| crystal | case | method | remark | result |
|---|---|---|---|---|
| Si-O bond-breaking reaction in wet etching of As-doped oxide (modeled as a Si(OH)<sub>3</sub>-OAs(OH)<sub>2</sub> cluster) by aqueous H<sub>2</sub>PO<sub>4</sub>⁻ | 3 further explicit waters, etchant at 1 mol/L, associative path | LC-ωPBE-D3(BJ)/SMD//B3LYP-D4 | this method missed its lab check | effective activation Gibbs energy at 25 °C (maximum rise above the lowest preceding minimum, reactants included) 51.9 kJ mol⁻¹; log10 of the Eyring rate constant per bond (s⁻¹) at 25 °C and 1 M etchant 3.7 |
| hydrolytic cleavage of the Si-O bond in aqueous Si(CH<sub>3</sub>)(OH)<sub>2</sub>-OSiH<sub>3</sub> (a cluster representing a low-k OSG dielectric) | no further explicit waters, etchant at 1 mol/L, associative path | ωB97M-V/C-PCM//B3LYP-D4 | this method missed its lab check | effective activation Gibbs energy at 25 °C (maximum rise above the lowest preceding minimum, reactants included) 152.3 kJ mol⁻¹; lg(k/s⁻¹) per bond from Eyring theory in pure H2O at 25 °C -13.9 |
| Si cluster model Si(OH)<sub>3</sub>-SiH<sub>2</sub>SiH<sub>3</sub> undergoing Si-Si oxidation by aqueous peroxyacetic acid | 3 further explicit waters, etchant at 1 mol/L, multistep oxidation | PBE0-D3(BJ)/SMD//B3LYP-D4 | this method missed its lab check | effective activation Gibbs energy at 25 °C (maximum rise above the lowest preceding minimum, reactants included) 64.4 kJ mol⁻¹; log10 of the Eyring rate constant per bond (s⁻¹) at 25 °C and 1 M etchant 1.5 |
| H<sub>2</sub>O<sub>2</sub>/HCl oxidation of the Ge-H bond in the SiGe cluster model GeH<sub>2</sub>(SiH<sub>3</sub>)-H, in water | 3 further explicit waters, etchant at 1 mol/L, its parts already together, one-step oxidation | ωB97M-V/SMD//B3LYP-D4 | this method missed its lab check; B3LYP-D4 and ωB97M-V disagree, so the saddle may be misplaced; probably too high, as this functional overestimates saddles with a long O-O bond; ωB97M-V's barriers for Ge and SiGe are far above those from measured etch rates | effective activation Gibbs energy at 25 °C (maximum rise above the lowest preceding minimum, reactants included) 129.7 kJ mol⁻¹; lg(k/s⁻¹) per bond from Eyring theory at 25 °C and c(preassociated etchant) = 1 mol/L -9.9 |
| oxidation of the Ga–As bond in the GaAs cluster model Ga(OH)<sub>2</sub>(H<sub>2</sub>O)-AsH<sub>2</sub> by Br<sub>2</sub> in aqueous solution | 3 further explicit waters, etchant at 1 mol/L, multistep oxidation | r2SCAN-D4/SMD//B3LYP-D4 | this method missed its lab check; rough, as its top isn't a saddle; the metal has fewer neighbors than in many solids, so may react far more easily than its film; the metal may hold too few waters; ωB97M-V's barriers on metals are below measured ones | effective activation Gibbs energy at 25 °C (maximum rise above the lowest preceding minimum, reactants included) 14.5 kJ mol⁻¹; log10 of the Eyring rate constant per bond (s⁻¹) at 25 °C and 1 M etchant 10.3 |
| the aqueous cleavage of the Si-N bond of Si(CH3)2(NH2)-NHSiH3 (a cluster model of SiCN) by F⁻ with NH4⁺ | 3 further explicit waters, etchant at 1 mol/L, its parts already together, an alternative to the lowest path found, associative path | LC-ωPBE-D3(BJ)/SMD//B3LYP-D4 | this method missed its lab check; ωB97M-V's Si-N barriers are far below those from measured etch rates | effective activation Gibbs energy at 25 °C (maximum rise above the lowest preceding minimum, reactants included) 83.9 kJ mol⁻¹ |
| the aqueous cleavage of the Zr-O bond of Zr(OH)3-OZr(OH)3 (a cluster model of ZrO2) by acid hydrolysis with H3O⁺ | 6 further explicit waters, etchant at 1 mol/L, hydrolysis | PBE0-D3(BJ)/SMD//B3LYP-D4 | this method missed its lab check; the metal has fewer neighbors than in many solids, so may react far more easily than its film; the metal may hold too few waters; ωB97M-V's barriers on metals are below measured ones; forms with a further bridge, which can be much lower, were left out | effective activation Gibbs energy at 25 °C (maximum rise above the lowest preceding minimum, reactants included) 66.2 kJ mol⁻¹; log10 of the Eyring rate constant per bond (s⁻¹) at 25 °C and 1 M etchant 1.2 |
| OH⁻-mediated Ge–O cleavage of Ge(OH)<sub>3</sub>-OSiH<sub>3</sub>, a cluster model of oxidized SiGe, in aqueous solution | 6 further explicit waters, etchant at 1 mol/L, an alternative to the lowest path found, associative path | PBE0-D3(BJ)/SMD//B3LYP-D4 | this method missed its lab check | effective activation Gibbs energy at 25 °C (maximum rise above the lowest preceding minimum, reactants included) 34.8 kJ mol⁻¹ |